DFT results

compound & space group & theory & shear modulus (Hill average) [GPa] & Young's modulus (Hill average) [GPa] & elastic constant C11 [GPa] & elastic constant C12 [GPa] & elastic constant C13 [GPa] & elastic constant C33 [GPa] \\
\hline
Sc$_{4}$NiPt$_{2}$Au & R$\bar{3}$m, rhombohedral & PET-OMat-S (machine-learned potential) & 37.52 & 101.6 & 178.3 & 95.03 & 84.43 & 163.8 \\
Ti$_{5}$WCu$_{4}$ & P4/mmm, tetragonal & MACE-MPA-0 (machine-learned potential) & 41.73 & 112.3 & 159.7 & 119.7 & 105.7 & 129.4 \\
RbK4CuAs2 & R-3m & PET-MAD-S 1.6 (machine-learned potential) & 8.55 & 22.45 & 37.84 & 15.20 & 5.71 & 50.59 \\
Ba$_{2}$AgNiSb$_{2}$ & P$\bar{6}$m2, hexagonal & MACE-MPA-0 (machine-learned potential) & 23.80 & 60.60 & 90.36 & 44.02 & 24.49 & 54.77 \\